Computed values

According to r2SCAN, AlTi2Si2 [P4/mbm] has a L* (CIELAB colour) of 78, a redness (a*) of -1, a colour coordinate b* of 2 and a chroma in the CIE L*a*b* colour space of 3.

At the r2SCAN level, Sn2Ni3Sr [C2/m] shows a L* (CIELAB colour) of 72, a redness (a*) of 2, a colour coordinate b* of 7 and a chroma in the CIE L*a*b* colour space of 7.

According to r2SCAN, SnPd2SrSb [P4/nmm] has a L* (CIELAB colour) of 82, a redness (a*) of -8, a colour coordinate b* of 37 and a chroma in the CIE L*a*b* colour space of 38.

At the r2SCAN level, Ni4ZrY [F-43m] shows a L* (CIELAB colour) of 84, a redness (a*) of 2, a colour coordinate b* of 8 and a chroma in the CIE L*a*b* colour space of 8.

According to r2SCAN, Sr2MgZn3 [Fmmm] has a L* (CIELAB colour) of 85, a redness (a*) of -2, a colour coordinate b* of 9 and a chroma in the CIE L*a*b* colour space of 9.

At the r2SCAN level, AlGaRhCo [F-43m] shows a L* (CIELAB colour) of 77, a redness (a*) of 0.00, a colour coordinate b* of 6 and a chroma in the CIE L*a*b* colour space of 6.

At the r2SCAN level, PdRuNi2 [P4/mmm] shows a L* (CIELAB colour) of 90, a redness (a*) of 1, a colour coordinate b* of 2 and a chroma in the CIE L*a*b* colour space of 2.

At the r2SCAN level, Pt4Rh3Ru [C2/m] shows a L* (CIELAB colour) of 92, a redness (a*) of 0.00, a colour coordinate b* of 3 and a chroma in the CIE L*a*b* colour space of 3.

At the r2SCAN level, Ir2TaIn [P4/mmm] shows a L* (CIELAB colour) of 81, a redness (a*) of -2, a colour coordinate b* of 8 and a chroma in the CIE L*a*b* colour space of 8.

At the r2SCAN level, MgRh2Zn2 [P4/mbm] shows a L* (CIELAB colour) of 80, a redness (a*) of -1, a colour coordinate b* of 5 and a chroma in the CIE L*a*b* colour space of 5.

According to r2SCAN, AuPtPdZr [I-4m2] has a L* (CIELAB colour) of 77, a redness (a*) of 3, a colour coordinate b* of -2 and a chroma in the CIE L*a*b* colour space of 4.

According to r2SCAN+rVV10, Ba2GeBi5 [I4mm] has a L* (CIELAB colour) of 82, a redness (a*) of -3, a colour coordinate b* of 3 and a chroma in the CIE L*a*b* colour space of 4.

At the r2SCAN level, RhV2Nb [P4_2/mmc] shows a L* (CIELAB colour) of 86, a redness (a*) of -1, a colour coordinate b* of 5 and a chroma in the CIE L*a*b* colour space of 5.

At the r2SCAN level, SnRh2Ba [P6_3/mmc] shows a L* (CIELAB colour) of 74, a redness (a*) of 2, a colour coordinate b* of 1 and a chroma in the CIE L*a*b* colour space of 2.

At the r2SCAN level, Sc4PdCu2In [R-3m] shows a L* (CIELAB colour) of 70, a redness (a*) of 1, a colour coordinate b* of 3 and a chroma in the CIE L*a*b* colour space of 3.

According to r2SCAN, VAlB4 [Immm] has a L* (CIELAB colour) of 71, a redness (a*) of 5, a colour coordinate b* of 2 and a chroma in the CIE L*a*b* colour space of 6.